1. tetragonal EuSnO2S in P4/mmm, #123: MACE-MPA-0 (machine-learned potential) frequency of the lowest Γ-point optical mode (negative values denote imaginary frequencies) -161.4 cm-1